Calculated properties

We ran r2SCAN on La₄Pd₃Ge (space group Pmm2, No. 25) and found that its unscreened plasma frequency is 3.02 eV, its Fermi-surface rms average of vF is 3.68 ×10⁵ m/s, its ρ0 × λ is 21.1 ×10⁻¹⁶ Ω m², its minimum unscreened plasma frequency is 1.55 eV, its maximum Drude plasma frequency is 3.97 eV and its product of resistivity and electron mean free path along the most favourable axis is 13.3 ×10⁻¹⁶ Ω m².
We ran r2SCAN on Ti₅Au₂Al (space group I4/mmm, No. 139) and found that its unscreened plasma frequency is 2.90 eV, its Fermi-surface rms average of vF is 3.46 ×10⁵ m/s, its ρ0 × λ is 21.7 ×10⁻¹⁶ Ω m², its minimum unscreened plasma frequency is 1.84 eV, its maximum Drude plasma frequency is 3.30 eV and its product of resistivity and electron mean free path along the most favourable axis is 17.3 ×10⁻¹⁶ Ω m².
We ran r²SCAN+rVV10 on K₃U₃VSe₈ (space group R3̄m, No. 166) and found that its unscreened plasma frequency is 1.29 eV, its Fermi-surface rms average of vF is 2.76 ×10⁵ m/s, its ρ0 × λ is 83.9 ×10⁻¹⁶ Ω m², its minimum unscreened plasma frequency is 0.03 eV, its maximum Drude plasma frequency is 1.58 eV and its product of resistivity and electron mean free path along the most favourable axis is 55.9 ×10⁻¹⁶ Ω m².
When Mg2Ni2RhZn5 (space group P4/mbm) is calculated with r2SCAN, the unscreened plasma frequency is 4.39 eV, the Fermi-surface rms average of vF is 5.45 ×10⁵ m/s, the ρ0 × λ is 14.6 ×10⁻¹⁶ Ω m², the minimum unscreened plasma frequency is 3.81 eV, the maximum Drude plasma frequency is 5.37 eV and the product of resistivity and electron mean free path along the most favourable axis is 10.7 ×10⁻¹⁶ Ω m².
We ran r²SCAN+rVV10 on Ba6Au2HI3 (space group C2/m) and found that its unscreened plasma frequency is 0.52 eV, its Fermi-surface rms average of vF is 2.39 ×10⁵ m/s, its ρ0 × λ is 463 ×10⁻¹⁶ Ω m², its minimum unscreened plasma frequency is 0.29 eV, its maximum Drude plasma frequency is 0.62 eV and its product of resistivity and electron mean free path along the most favourable axis is 329 ×10⁻¹⁶ Ω m².
When MgNiRh₄Ga₂ (space group P4/mmm, No. 123) is calculated with r2SCAN, the unscreened plasma frequency is 4.05 eV, the Fermi-surface rms average of vF is 5.69 ×10⁵ m/s, the ρ0 × λ is 21.4 ×10⁻¹⁶ Ω m², the minimum unscreened plasma frequency is 3.75 eV, the maximum Drude plasma frequency is 4.19 eV and the product of resistivity and electron mean free path along the most favourable axis is 20.1 ×10⁻¹⁶ Ω m².
We ran r2SCAN on Ag₃BSe₄ (space group Pmn2₁, No. 31) and found that its unscreened plasma frequency is 2.63 eV, its Fermi-surface rms average of vF is 2.85 ×10⁵ m/s, its ρ0 × λ is 21.1 ×10⁻¹⁶ Ω m², its minimum unscreened plasma frequency is 2.04 eV, its maximum Drude plasma frequency is 3.46 eV and its product of resistivity and electron mean free path along the most favourable axis is 12.6 ×10⁻¹⁶ Ω m².
We ran r²SCAN+U on Ba₂CuOsO₆ (space group I4/mmm, No. 139) and found that its unscreened plasma frequency is 1.73 eV, its Fermi-surface rms average of vF is 1.56 ×10⁵ m/s, its ρ0 × λ is 31.1 ×10⁻¹⁶ Ω m², its minimum unscreened plasma frequency is 1.21 eV, its maximum Drude plasma frequency is 1.94 eV and its product of resistivity and electron mean free path along the most favourable axis is 27.1 ×10⁻¹⁶ Ω m².
When HfTiFeRu (space group P4mm, No. 99) is calculated with r2SCAN, the unscreened plasma frequency is 3.60 eV, the Fermi-surface rms average of vF is 5.38 ×10⁵ m/s, the ρ0 × λ is 21.3 ×10⁻¹⁶ Ω m², the minimum unscreened plasma frequency is 3.10 eV, the maximum Drude plasma frequency is 3.82 eV and the product of resistivity and electron mean free path along the most favourable axis is 18.7 ×10⁻¹⁶ Ω m².
When Hf₂Ni₂Rh₄C (space group I4/mmm, No. 139) is calculated with r2SCAN, the unscreened plasma frequency is 0.86 eV, the Fermi-surface rms average of vF is 4.02 ×10⁵ m/s, the ρ0 × λ is 285 ×10⁻¹⁶ Ω m², the minimum unscreened plasma frequency is 0.79 eV, the maximum Drude plasma frequency is 0.89 eV and the product of resistivity and electron mean free path along the most favourable axis is 257 ×10⁻¹⁶ Ω m².
When Au₂Al (space group Pnma, No. 62) is calculated with r2SCAN, the unscreened plasma frequency is 5.92 eV, the Fermi-surface rms average of vF is 10.6 ×10⁵ m/s, the ρ0 × λ is 15.4 ×10⁻¹⁶ Ω m², the minimum unscreened plasma frequency is 4.78 eV, the maximum Drude plasma frequency is 6.74 eV and the product of resistivity and electron mean free path along the most favourable axis is 12.2 ×10⁻¹⁶ Ω m².
We ran r2SCAN on Sc₂GaSb (space group Cmcm, No. 63) and found that its unscreened plasma frequency is 2.46 eV, its Fermi-surface rms average of vF is 3.90 ×10⁵ m/s, its ρ0 × λ is 33.4 ×10⁻¹⁶ Ω m², its minimum unscreened plasma frequency is 1.56 eV, its maximum Drude plasma frequency is 2.82 eV and its product of resistivity and electron mean free path along the most favourable axis is 25.7 ×10⁻¹⁶ Ω m².
When Ca₅MgIn₆ (space group Immm, No. 71) is calculated with r2SCAN, the unscreened plasma frequency is 4.31 eV, the Fermi-surface rms average of vF is 7.42 ×10⁵ m/s, the ρ0 × λ is 21.1 ×10⁻¹⁶ Ω m², the minimum unscreened plasma frequency is 3.44 eV, the maximum Drude plasma frequency is 4.71 eV and the product of resistivity and electron mean free path along the most favourable axis is 17.6 ×10⁻¹⁶ Ω m².
We ran r²SCAN+rVV10 on NiCo₂Se₆ (space group C2/m, No. 12) and found that its unscreened plasma frequency is 2.93 eV, its Fermi-surface rms average of vF is 3.79 ×10⁵ m/s, its ρ0 × λ is 23.8 ×10⁻¹⁶ Ω m², its minimum unscreened plasma frequency is 1.83 eV, its maximum Drude plasma frequency is 3.82 eV and its product of resistivity and electron mean free path along the most favourable axis is 14.9 ×10⁻¹⁶ Ω m².
When Y₆P₂TeSe₃ (space group C2/m, No. 12) is calculated with r2SCAN, the unscreened plasma frequency is 2.65 eV, the Fermi-surface rms average of vF is 4.74 ×10⁵ m/s, the ρ0 × λ is 35.5 ×10⁻¹⁶ Ω m², the minimum unscreened plasma frequency is 1.90 eV, the maximum Drude plasma frequency is 3.48 eV and the product of resistivity and electron mean free path along the most favourable axis is 22.0 ×10⁻¹⁶ Ω m².
We ran r²SCAN+rVV10 on Cs₂PdAt₆ (space group Fm3̄m, No. 225) and found that its unscreened plasma frequency is 1.36 eV, its Fermi-surface rms average of vF is 2.71 ×10⁵ m/s and its ρ0 × λ is 85.4 ×10⁻¹⁶ Ω m².
We ran r2SCAN on SrCo₂Sb₂ (space group I4/mmm, No. 139) and found that its unscreened plasma frequency is 3.97 eV, its Fermi-surface rms average of vF is 5.38 ×10⁵ m/s, its ρ0 × λ is 18.0 ×10⁻¹⁶ Ω m², its minimum unscreened plasma frequency is 3.75 eV, its maximum Drude plasma frequency is 4.39 eV and its product of resistivity and electron mean free path along the most favourable axis is 16.0 ×10⁻¹⁶ Ω m².
When ScRh₈ (space group I4/mmm, No. 139) is calculated with r2SCAN, the unscreened plasma frequency is 4.25 eV, the Fermi-surface rms average of vF is 2.90 ×10⁵ m/s, the ρ0 × λ is 9.03 ×10⁻¹⁶ Ω m², the minimum unscreened plasma frequency is 3.90 eV, the maximum Drude plasma frequency is 4.88 eV and the product of resistivity and electron mean free path along the most favourable axis is 7.05 ×10⁻¹⁶ Ω m².
We ran r2SCAN on ZnGa₃Al₄ (space group Imm2, No. 44) and found that its unscreened plasma frequency is 8.46 eV, its Fermi-surface rms average of vF is 12.3 ×10⁵ m/s, its ρ0 × λ is 9.02 ×10⁻¹⁶ Ω m², its minimum unscreened plasma frequency is 7.91 eV, its maximum Drude plasma frequency is 8.78 eV and its product of resistivity and electron mean free path along the most favourable axis is 8.22 ×10⁻¹⁶ Ω m².
We ran r2SCAN on Cu₁₂Sb₃AsS₁₆ (space group Amm2, No. 38) and found that its unscreened plasma frequency is 0.75 eV, its Fermi-surface rms average of vF is 2.06 ×10⁵ m/s, its ρ0 × λ is 196 ×10⁻¹⁶ Ω m², its minimum unscreened plasma frequency is 0.70 eV, its maximum Drude plasma frequency is 0.80 eV and its product of resistivity and electron mean free path along the most favourable axis is 181 ×10⁻¹⁶ Ω m².
We ran r²SCAN+rVV10 on Au₄SnBi₂Sb (space group I4/mmm, No. 139) and found that its unscreened plasma frequency is 7.98 eV, its Fermi-surface rms average of vF is 12.0 ×10⁵ m/s, its ρ0 × λ is 9.79 ×10⁻¹⁶ Ω m², its minimum unscreened plasma frequency is 6.76 eV, its maximum Drude plasma frequency is 8.52 eV and its product of resistivity and electron mean free path along the most favourable axis is 8.65 ×10⁻¹⁶ Ω m².
We ran r2SCAN on Zr₃AuN (space group Pm3̄m, No. 221) and found that its unscreened plasma frequency is 3.79 eV, its Fermi-surface rms average of vF is 4.16 ×10⁵ m/s and its ρ0 × λ is 14.6 ×10⁻¹⁶ Ω m².
When Ni4AuN (space group C2/c) is calculated with r2SCAN, the unscreened plasma frequency is 2.79 eV, the Fermi-surface rms average of vF is 2.20 ×10⁵ m/s, the ρ0 × λ is 14.7 ×10⁻¹⁶ Ω m², the minimum unscreened plasma frequency is 2.40 eV, the maximum Drude plasma frequency is 3.06 eV and the product of resistivity and electron mean free path along the most favourable axis is 12.5 ×10⁻¹⁶ Ω m².
We ran r2SCAN on Ba3SrZn8 (space group P3m1) and found that its unscreened plasma frequency is 3.20 eV, its Fermi-surface rms average of vF is 4.37 ×10⁵ m/s, its ρ0 × λ is 22.7 ×10⁻¹⁶ Ω m², its minimum unscreened plasma frequency is 3.00 eV, its maximum Drude plasma frequency is 3.30 eV and its product of resistivity and electron mean free path along the most favourable axis is 21.7 ×10⁻¹⁶ Ω m².
When Cs2KNiBr6 (space group P-3m1) is calculated with r²SCAN+U+rVV10, the unscreened plasma frequency is 1.01 eV, the Fermi-surface rms average of vF is 2.61 ×10⁵ m/s, the ρ0 × λ is 128 ×10⁻¹⁶ Ω m², the minimum unscreened plasma frequency is 0.05 eV, the maximum Drude plasma frequency is 1.24 eV and the product of resistivity and electron mean free path along the most favourable axis is 85.1 ×10⁻¹⁶ Ω m².
We ran r2SCAN on Zr₂CuP (space group Amm2, No. 38) and found that its unscreened plasma frequency is 3.91 eV, its Fermi-surface rms average of vF is 4.35 ×10⁵ m/s, its ρ0 × λ is 14.0 ×10⁻¹⁶ Ω m², its minimum unscreened plasma frequency is 3.05 eV, its maximum Drude plasma frequency is 4.91 eV and its product of resistivity and electron mean free path along the most favourable axis is 8.76 ×10⁻¹⁶ Ω m².
When CaAg₃Al₂ (space group P6/mmm, No. 191) is calculated with r2SCAN, the unscreened plasma frequency is 5.59 eV, the Fermi-surface rms average of vF is 8.35 ×10⁵ m/s, the ρ0 × λ is 14.1 ×10⁻¹⁶ Ω m², the minimum unscreened plasma frequency is 4.96 eV, the maximum Drude plasma frequency is 6.68 eV and the product of resistivity and electron mean free path along the most favourable axis is 11.3 ×10⁻¹⁶ Ω m².
When Co₃Ga (space group Pmmn, No. 59) is calculated with r2SCAN, the unscreened plasma frequency is 5.83 eV, the Fermi-surface rms average of vF is 4.70 ×10⁵ m/s, the ρ0 × λ is 9.65 ×10⁻¹⁶ Ω m², the minimum unscreened plasma frequency is 5.47 eV, the maximum Drude plasma frequency is 6.50 eV and the product of resistivity and electron mean free path along the most favourable axis is 8.10 ×10⁻¹⁶ Ω m².
We ran r²SCAN+rVV10 on CaHfBi₂ (space group R3m, No. 160) and found that its unscreened plasma frequency is 2.76 eV, its Fermi-surface rms average of vF is 6.03 ×10⁵ m/s, its ρ0 × λ is 40.9 ×10⁻¹⁶ Ω m², its minimum unscreened plasma frequency is 2.62 eV, its maximum Drude plasma frequency is 2.83 eV and its product of resistivity and electron mean free path along the most favourable axis is 38.1 ×10⁻¹⁶ Ω m².
We ran r2SCAN on Hf₄AuC₂Sb (space group P6̄m2, No. 187) and found that its unscreened plasma frequency is 3.82 eV, its Fermi-surface rms average of vF is 4.02 ×10⁵ m/s, its ρ0 × λ is 15.3 ×10⁻¹⁶ Ω m², its minimum unscreened plasma frequency is 3.30 eV, its maximum Drude plasma frequency is 4.06 eV and its product of resistivity and electron mean free path along the most favourable axis is 14.5 ×10⁻¹⁶ Ω m².
When RhIrPt₆ (space group P4/mmm, No. 123) is calculated with r2SCAN, the unscreened plasma frequency is 7.09 eV, the Fermi-surface rms average of vF is 4.31 ×10⁵ m/s, the ρ0 × λ is 4.64 ×10⁻¹⁶ Ω m², the minimum unscreened plasma frequency is 6.64 eV, the maximum Drude plasma frequency is 7.31 eV and the product of resistivity and electron mean free path along the most favourable axis is 4.44 ×10⁻¹⁶ Ω m².
We ran r2SCAN on CaAu₂Ge (space group Cmcm, No. 63) and found that its unscreened plasma frequency is 3.70 eV, its Fermi-surface rms average of vF is 5.69 ×10⁵ m/s, its ρ0 × λ is 21.8 ×10⁻¹⁶ Ω m², its minimum unscreened plasma frequency is 3.14 eV, its maximum Drude plasma frequency is 4.15 eV and its product of resistivity and electron mean free path along the most favourable axis is 17.6 ×10⁻¹⁶ Ω m².